- zincblende boron nitride, nitrogen vacancy next to a sulfur substitutional on nitrogen (V_N–S_N), charge +1, spin 1/2, about Cs symmetry, nucleus: N with 4 B at 1.55 to 1.58 Å, 3.14 Å from the atom with the most spin, mean of 2 alike: PBEsol on HSE06 geometries (remark: a lower, rearranged state exists; the sign means little, as η is near 1) ¹⁴N quadrupole coupling constant e²qQ/h 0.63 MHz
- wurtzite AlN (space group P63mc), Ti on Al's site next to Zn on Al's site, charge +1, spin 1/2, about Cs symmetry, nucleus: N with 3 Al at 1.85 to 1.88 Å and 1 Zn at 1.95 Å, 3.29 Å from the atom with the most spin, mean of 2 alike: r²SCAN on HSE06 geometries ¹⁴N quadrupole coupling constant e²qQ/h 1.20 MHz, atomic spin population (Voronoi partitioning) 0.076 electrons